Rh(acac)(CO)2(ads) → Rh(CH3C(O)CHC(CH2)O)(CO)2(ads) + H(ads) on Rh(111) at a preadsorbed CH3 coverage of 6.4 nm⁻², 1.57 nm² cell, acac: acetylacetonate
functional: harmonic transition-state theory on RPBE//rev-vdW-DF2
remark: the barrier may be too high, as the path starts above the reactants' lowest state; any barrier to entering the layer is left out; may be too fast, as any rise to the separated fragments isn't counted
log10(s_r) at 300 °C, with s_r the reactive sticking coefficient without blocking by the layer: -24.7

HCOOH* → COOH* + H* on Ru(0001) with 1.3 chd per nm², 1.59 nm² cell, chd: 1,3-cyclohexadiene
functional: harmonic transition-state theory on RPBE//rev-vdW-DF2
remark: the search may have missed a lower arrangement of the layer; any barrier to entering the layer is left out
log10(s_r) at 300 °C, with s_r the reactive sticking coefficient without blocking by the layer: -7.2

the reaction Si2Cl6* → 2 SiCl3* on Si-terminated TaSi2(10-12) precovered with 7.9 Cl per nm², 1.53 nm² cell
functional: harmonic transition-state theory on rev-vdW-DF2
remark: this method missed its lab check on clean surfaces' barriers; the barrier may be too high, as the path starts above the reactants' lowest state; the surface itself rearranges; counts from the reactant's rearranged layer; the top may be too high, as its layer is in a higher form than the reactant's; may include a further rebuilding of the surface; DFT didn't follow the whole path; may be too fast, as any rise to the separated fragments isn't counted
log10(s_r) at 300 °C, with s_r the reactive sticking coefficient without blocking by the layer: -25.6

reaction MoCp(CO)2(NO)* → Mo(CO)2(NO)* + (Cp)* on Mo(321) precovered with 10.8 H per nm², A = 1.67 nm²
functional: harmonic transition-state theory on RPBE//rev-vdW-DF2
remark: the barrier may be far too high, as the path may not begin at the reactant's lowest pose; only an estimate, as no saddle converged; may be too fast, as any rise to the separated fragments isn't counted
log10(s_r) at 300 °C, with s_r the reactive sticking coefficient without blocking by the layer: -17.7